Crystal & Space group & Method & Modulus of rigidity (Hill average) [GPa] & Polycrystalline Young's modulus (Hill) [GPa] & Stiffness matrix element C11 [GPa] & Stiffness matrix element C12 [GPa] & Stiffness matrix element C13 [GPa] & Stiffness matrix element C33 [GPa] \\
\hline
Bi2OSe2 & P4/nmm & PET-OMat-S+D3(BJ) (machine-learned potential) & 23.44 & 62.83 & 120.7 & 75.03 & 38.78 & 77.07 \\